Computed values

formula	theory	remark	activation barrier relative to the adsorbed reactant [eV]
the reaction MoCp(CO)* → Mo(Cp)* + CO* on Mo(110)	optB88-vdW//rev-vdW-DF2	the same calculation in rev-vdW-DF2 missed its lab check; close to its periodic image, so may depend on the cell's size	0.87
scission of surface-bound Ru(CH2CHCH2)2 into surface-bound Ru(CH2CHCH2) and CH2CHCH2 on Ru(0001)	r2SCAN+rVV10//rev-vdW-DF2	the same calculation in rev-vdW-DF2 missed its lab check; the barrier may be far too high, as the path may not begin at the reactant's lowest pose	0.71